DFT results

We ran HISS on Na3TaSe2S2 (Fmm2) and found that its theoretical band gap is 3.72 eV.
When In2Al3N5 (R3m) (at 15 GPa) is calculated with GGA-PBEsol (remark: doubtful), the static relative permittivity is 9.6.